Computed values

Q: What does r2SCAN give for the pair of off-center substitutional O atoms on Ni sites in NiSi (nickel silicide) in Pnma (MnP type structure, 96-site supercell) (remark: the two sharing one site, which wasn't tried, may be lower)?
A: The O-O distance (in the most stable configuration found) is 2.50 Å.